* initially clean Al(100) after adsorption of 18.9 Cl atoms per nm², removal of one surface atom as AlCl(g), 1.27 nm² cell: r2SCAN+rVV10 (remark: not checked against measurements; a rebuilt layer, which a real surface needn't reach; an upper bound) ΔE_rem (minimum over sites found, any ligands supplied by the surface) 1.13 eV
* anatase TiO2, (001) film strained 50% of the way to the lattice of LaNiO3, space group I41/amd: r2SCAN+rVV10 (remark: not checked against measurements) strain energy relative to the unstrained cell 1.0 meV per formula unit, ⟨σ∥⟩ (tension positive) 1.3 GPa, externally imposed biaxial lattice strain (tension taken as positive) 0.41 %